DFT results

compound  space group  system  functional  result
TiCuAl  I4mm  -  LDA  density of electronic states g(E) within roughly 0.2 eV on either side of the Fermi level 0.702 states/eV per atom; average Fermi velocity 3.061 10⁵ m/s
tetragonal BiCoS3  P4mm  +2% [001] uniaxial strain, lateral dimensions fixed  r2SCAN  density of electronic states g(E) within roughly 0.2 eV on either side of the Fermi level 0.741 states/eV per atom